Computed values

Crystal & Symmetry & Method & Remark & Energy of mixing from PdNi2Sn4 and PdCo2Sn4 in the C2/m structure [meV/atom] \\
\hline
Pd2CoNi3Sn8 & P1 & N12 & doubtful: it includes the strain energy of another functional's geometry & -0.130 \\